Simulation summary

gas-phase dissociation Mn(OH)(acac)⁻ → Mn(OH)⁻ + acac, acac: acetylacetonato by ωB97M-V//ωB97X-D3(BJ) (remark: not checked against measurements; spin-contaminated) → energy of dissociation at 0 K 3.78 eV
wurtzite GaN, boron on the gallium site neighboring interstitial beryllium (B_Ga–Be_i), charge +1, spin 1/2, about Cs symmetry, nucleus: N with 1 B at 1.64 Å, 1 Be at 1.80 Å and 3 Ga at 2.04 to 2.11 Å, 1.64 Å from the atom with the most spin, mean of 2 alike by HSE (remark: this charge is never the stable one) → smallest-magnitude principal value of the ¹⁴N hyperfine tensor 13.3 MHz, principal component of A(¹⁴N) with the second-largest magnitude 13.6 MHz, largest-magnitude principal value of the ¹⁴N hyperfine tensor 22.2 MHz, part of the ¹⁴N hyperfine constant a_iso due to core-electron spin polarization -1.92 MHz
Co(EtCp)2 adsorbed on Si-terminated CoSi2(111) precovered with 16.1 Si per nm², 1.49 nm² cell by optB88-vdW//rev-vdW-DF2 (remark: the same calculation in rev-vdW-DF2 missed its lab check on clean surfaces) → chemisorption or physisorption energy (negative if bound) -1.85 eV
Pd_5 cluster on monolayer MoTe2, adsorption only, no surface reaction by rev-vdW-DF2 (remark: the same calculation in r2SCAN+rVV10 missed its lab check) → total energy difference, heaped or upright configuration minus flat-lying configuration -0.08 eV
amorphous SiO2 with an OH coverage of 4.1 nm⁻², etch step (*O)3Si(OH) + HF(g) + NH3(g) → (*O)2SiF(OH) + *OH + NH3(g) (HF breaking the Si-O back bond, with NH3 as the proton's relay), site with one Si atom initially bonded to four O atoms (1.59, 1.61, 1.64, 1.65 Å), 1.45 nm² surface cell by transition-state theory on r2SCAN+rVV10 (remark: this method missed its lab check on barriers; one patch of a glass that a learned potential made; one site of one small amorphous model; the surface is metastable, as it has a lower form) → log10 k_ads→TS (s⁻¹) at 25 °C, adsorbed state as reactant -1.5, log10 k_ads→TS (s⁻¹) at 250 °C, adsorbed state as reactant 4.5, log10 k_ads→TS (s⁻¹) at 600 °C, adsorbed state as reactant 7.7
BiSbTe3 [P2/m], tin on the bismuth site (Sn_Bi), ordered alloy by HSE → r_min(Sn–Te), charge state q = -1 3.06 Å, Δr(Sn) from the lattice site, q = -1 0.02 Å
diffusion of the Al self-interstitial along the coincidence interface of IrAl(110) with O-terminated α-quartz SiO2(0001), 10:6 coincidence cell, rotation angle 0°, SiO2 strained by 1.4% and -0.6% by r²SCAN (remark: this method missed its lab check; an idealized interface) → diffusion barrier along [001] 2.45 eV, diffusion barrier along [1-10] 2.06 eV, lowest-direction migration energy relative to bulk 1.48 eV, migration barrier in the easiest direction minus the bulk's, plus the segregation energy -9.06 eV
bixbyite In2O3 [Ia-3], interstitial hydrogen neighboring interstitial oxygen (H_i–O_i), total magnetic moment 0 μB for q = +1 and 1 μB for q = 0, metastable configuration at q = +1 by HSE (remark: a lower electronic state was found; one charge is never the lowest (negative U); from an extrapolated curve; such values missed their lab check) → lattice relaxation energy in charge state 0, starting from the relaxed structure of charge state +1 3.92 eV
the reactant complex of the gas-phase ligand exchange ScBr3 + SiCl(CH3)3 → ScBr2Cl + SiBr(CH3)3, singlet by PBE0-D3(BJ)//ωB97X-D3(BJ) (remark: not checked against measurements) → H_rel (298 K, separated reactants as zero) -99.2 kJ/mol
rearranged form of bare monoclinic HfO2(001), then modified (O replaced by 2 Cl: 0.9 per nm²), recoil ejection of HfCl from the surface, kick along the outward normal to the group HfCl as a whole, which has 4 Hf-O bonds to the surface and whose Hf lies 1.77 Å below the highest atom, 1.06 nm² cell at 0 K by r2SCAN molecular dynamics (remark: not checked against measurements; may be off, as the trajectory didn't conserve energy well; it passes close to another atom; a weaker kick sends it skimming sideways, and might free it in the end; the threshold for a recoil of one of its atoms alone could be quite different) → threshold kick energy for the Hf to escape as HfClO2 20.1 eV
adsorbate-free Ir (111) facet, O atom (in C3NiO3; bonded to C; O-C 1.16 Å; one of 2 alike) of the adsorbed product of the step Ni(CO)4 → Ni(CO)3* + CO*, θ = 0.98 nm⁻² by PBEsol ΔSCF on r2SCAN+rVV10 geometries (remark: not checked against measurements; the product may have lower forms) → O 1s binding energy shift relative to O bonded to C in gas-phase Ni(CO)4 (work function of the adsorbate-free surface added) -3.30 eV
amorphous Al2O3 with an amorphous ZrO2 overlayer, Zr atom (bonded to 5 O at 2.05 to 2.14 Å; 2.5 Å from the defect's centre; 0.9 Å into the amorphous ZrO2 from the interface) at an O vacancy (charge -1; spin moment 1 μB; 1.9 Å into the amorphous ZrO2 from the interface) in a stack by PBEsol ΔSCF on HSE06 geometries (remark: atoms' shifts narrowly missed their lab check; one small model of the interface; the mean of any spin-split line; includes a move of the unpaired electrons, which photoemission may not show) → Zr 3d binding energy shift with respect to the same atom without the defect -1.72 eV
Cl_O in amorphous In-Ga-Zn-O (In:Ga:Zn = 2:1:2), mean value over the sites by r²SCAN (remark: a learned potential made the glass; not checked against measurements; some of the neutral vacancies are shallow in r2SCAN, and may ionise in a larger cell) → Fermi level, counted upwards from the conduction band minimum, at which the ion takes two electrons and parts into a neutral O vacancy and a distant ion (charge +1) 0.73 eV
GaAlAs2 (P-4m2) doped with beryllium to 6.8×10²⁰ cm⁻³ (6.25% of the aluminum sites), ordered alloy supercell, periodic charge-neutral doping, pristine r2SCAN lattice constants, SOC not included by HSE06 on r2SCAN geometries (remark: not checked against measurements) → VBM position above EF in the charged, jellium-compensated undoped cell with the same hole count 0.200 eV
ZrO2(-111) (monoclinic, hydroxylated, bridging OH at 4.5 nm⁻²), F atom (bonded to Si; accepting an H bond from O) of intact adsorbed SiF4, θ = 0.75 nm⁻² by HSE06 ΔSCF on r2SCAN+rVV10 geometries (remark: its lab check passed, but had no case like this; a bond of the surface opens) → F 1s core ionization energy (relative to the vacuum level of the surface with no adsorbate, calibrated using one experimental peak) 689.97 eV
La2O3(0001) (hexagonal, hydroxylated, 10.0 OH/nm²), surface O atom (bonded to H and 3 La; 0.2 Å below the adsorbate-free surface's top heavy atom) beside reacted SiHCl3 (split into Cl2HSi (on O) and Cl (on La)), θ = 0.83 nm⁻² by r2SCAN+rVV10 (remark: one of several forms of this termination; the surface is metastable, as it has a lower form; other products may be lower) → O–H bond length 0.96 Å, smallest bond length d(O–La) 2.44 Å, maximum bond distance r_max(O–La) 2.96 Å